Computed values

According to GGA-PBEsol, the (100) surface of TaIrZn2 in I-4m2 (10.4 Å film) has a surface formation energy of 2.2 J m-2.
According to GGA-PBEsol, the (001) surface of MnNi2 in I41/amd (21.5 Å film) has a surface formation energy of 2.4 J m-2.
At the GGA-PBEsol level, a (001)-oriented surface of tetragonal Ta2Rh2In in I4/mmm (8.4 Å thick) shows a surface formation energy of 3.7 J m-2.
At the GGA-PBEsol level, the (100) surface of Ca2Pd2Bi in C2/c (19.4 Å film) shows a surface formation energy of 0.9 J m-2.
According to TM, a (110)-oriented surface of cubic RhPdNiAl in F-43m (4.2 Å thick) (remark: doubtful: it includes the strain energy of another functional's geometry) has a surface formation energy of 2.2 J m-2.
According to GGA-PBEsol, a (001)-oriented surface of tetragonal Sc2MoO6 in P42/mnm (9.3 Å thick) has a surface formation energy of 1.3 J m-2.
According to HSE, a (001)-oriented surface of tetragonal Hf4NbN4 in I4/m (9.1 Å thick) (remark: doubtful: it includes the strain energy of another functional's geometry) has a surface formation energy of 1.7 J m-2.
According to PET-MAD-S 1.6 (machine-learned potential), a (101)-oriented surface of tetragonal V5S4 in I4/m (8.8 Å thick) has a surface formation energy of 1.6 J m-2.
At the MEAM (force field) level, the (100) surface of NiCu in Pnma (10.5 Å film) shows a surface formation energy of 1.6 J m-2.
According to SCAN, a (110)-oriented surface of orthorhombic Ba2PN3 in Cmcm (16.4 Å thick) (remark: doubtful: it includes the strain energy of another functional's geometry) has a surface formation energy of 0.8 J m-2.
According to r²SCAN, the (11-20) surface of Pt3Ag in R-3m (5.5 Å film) has a surface formation energy of 1.9 J m-2.
At the r²SCAN level, a (010)-oriented surface of orthorhombic CaLaIrCu in Amm2 (10.1 Å thick) shows a surface formation energy of 1.2 J m-2.
At the HSE level, the (10-10) surface of Y3FeAl3Sn2 in P-62m (12.4 Å film) (remark: doubtful: it includes the strain energy of another functional's geometry) shows a surface formation energy of 1.2 J m-2.
According to HSE, a (001)-oriented surface of tetragonal LaAu4 in I4/mmm (7.2 Å thick) (remark: doubtful: it includes the strain energy of another functional's geometry) has a surface formation energy of 0.8 J m-2.
At the GGA-PBEsol level, the (10-10) surface of V3Mo2Cr4 in P-3m1 (3.6 Å film) shows a surface formation energy of 3.4 J m-2.
At the GGA-PBEsol level, a (0001)-oriented surface of rhombohedral Ta2W5 in R-3m (6.4 Å thick) shows a surface formation energy of 3.9 J m-2.
According to EAM (force field), a (001)-oriented surface of orthorhombic TiCoAl in Cmcm (8.0 Å thick) has a surface formation energy of 1.4 J m-2.
According to r2SCAN+D3(BJ)-ATM, the (11-20) surface of Ba4N2HBr in R-3m (8.0 Å film) has a surface formation energy of 0.5 J m-2.
At the HISS+SOC level, a (10-11)-oriented surface of hexagonal LaC8 in P6/mmm (12.7 Å thick) (remark: doubtful: it includes the strain energy of another functional's geometry) shows a surface formation energy of 1.5 J m-2.
According to MACE-MPA-0 (machine-learned potential), the (10-10) surface of rhombohedral Ni3Se2 in R32 (10.3 Å film) has a surface formation energy of 0.8 J m-2.
According to SevenNet-0 (machine-learned potential), a (10-10)-oriented surface of hexagonal U2Ni3Al in P63/mmc (8.9 Å thick) has a surface formation energy of 1.5 J m-2.
At the GGA-PBEsol level, the (100) surface of Mn2Pd3Au6 in C2/m (8.6 Å film) shows a surface formation energy of 1.6 J m-2.
According to GGA-PBEsol, a (001)-oriented surface of orthorhombic zinc(II) oxide in Pbca (8.4 Å thick) has a surface formation energy of 1.1 J m-2.
At the EAM (force field) level, the (110) surface of CoPt5Cu4 in P4/mmm (7.7 Å film) shows a surface formation energy of 2.5 J m-2.